Simulation summary

When the reaction H* + H* → H2(g) (recombinative desorption) at the two atoms of one dimer (Si-H and Si-H) on H-covered Ge(001)-2×1, with its top layer of Si (2.56 nm² surface cell) is calculated with transition-state theory on HSE06-D3(BJ)//r2SCAN+rVV10 with a ωB97M-V cluster correction (remark: r2SCAN+rVV10 missed its lab check on barriers), the log10 of the rate constant of crossing the barrier in s⁻¹ (300 °C) is -10.9, the log10 of the rate constant of crossing the barrier in s⁻¹ (400 °C) is -7.3 and the log10 of the rate constant of crossing the barrier in s⁻¹ (500 °C) is -4.6. We ran ωB97M-V//ωB97X-D3(BJ) on the gas-phase dissociative electron attachment e⁻ + SeH(vinyl) → Se(vinyl) + H⁻ (remark: not checked against measurements) and found that its thermochemical threshold energy at 0 K is 2.29 eV. We ran ωB97M-V/SMD//B3LYP-D4 on the aqueous reaction SiF$_3$-N(SiH$_3$)$_2$ + HF + HCl (Si–N cleavage, silicon nitride cluster model) (reactants plus 3 explicit H2O, preformed etchant complex conc. 1 M, associative mechanism) (remark: this method missed its lab check) and found that its Gibbs energy of the reactant complex relative to the separated reactants (25 °C) is 29.5 kJ/mol, its Gibbs energy of the first transition state relative to the separated reactants (Si-F forms, 25 °C) is 40.2 kJ/mol, its Gibbs energy of the first intermediate relative to the separated reactants (adduct, 25 °C) is 24.9 kJ/mol, its Gibbs energy of the second transition state relative to the separated reactants (H transfer, 25 °C) is 34.3 kJ/mol, its Gibbs energy of the second intermediate relative to the separated reactants (adduct, 25 °C) is -2.9 kJ/mol and its Gibbs energy of the third transition state relative to the separated reactants (Si-O forms and H transfer, 25 °C) is 6.0 kJ/mol. We ran ωB97X-D3(BJ) on gaseous RuMe3 (name: trimethylruthenium) and found that its Hirshfeld charge on the Ru atom is 0.44 e, its Hirshfeld charge on each methyl ligand is -0.15 e, its Hirshfeld spin population on the Ru atom is 0.98 and its Hirshfeld spin population on each methyl ligand is 0.01. When Al-doped polar orthorhombic (Pca2_1) ZrO$_2$ with Al on 6.25% of cation sites, compensating vacancies on 1.56% and uncompensated vacancies on 1.56% of the O sites (0 GPa, one Zr$_{30}$Al$_2$O$_{62}$ quasirandom supercell, spatially uniform +P to −P switching, cross-plane oxygen motion through Pbcm) is calculated with r2SCAN+rVV10 (remark: not checked against measurements), the switching barrier is 128.1 meV per formula unit, the energy of the reversed state relative to the start, with the dopants left in place is 36.0 meV per formula unit and the spontaneous polarization (half the charge switched along c) is 71.9 μC/cm². When the H⁻ + AsH$_2$⁺ ion-pair channel of gas-phase AsH$_3$ under electron impact is calculated with PBE0-D3(BJ)//ωB97X-D3(BJ) (remark: not checked against measurements), the thermochemical threshold energy at 0 K is 11.94 eV. When Fe on Ga's site in wurtzite GaN [P63mc] is calculated with HSE06 hybrid DFT (remark: this method missed its lab check), the lowest stable charge is -1 e. We ran ωB97M-V/SMD//B3LYP-D4 on the aqueous cleavage of the Si-N bond of Si(NH2)3-NHSi(CH3)3 (a cluster model of SiCN) by HF with H3O⁺ (3 further explicit waters, etchant at 1 mol/L, its parts already together, associative path) (remark: this method missed its lab check) and found that its Gibbs energy of the reactant complex relative to the separated reactants (25 °C) is -48.7 kJ/mol, its Gibbs energy of the first transition state relative to the separated reactants (Si-F forms, 25 °C) is -30.1 kJ/mol, its Gibbs energy of the first intermediate relative to the separated reactants (adduct, 25 °C) is -117.3 kJ/mol, its Gibbs energy of the second transition state relative to the separated reactants (Si-O forms, 25 °C) is -66.4 kJ/mol, its Gibbs energy of the second intermediate relative to the separated reactants (adduct, 25 °C) is -92.9 kJ/mol and its Gibbs energy of the third transition state relative to the separated reactants (2 H transfers, 25 °C) is -73.6 kJ/mol.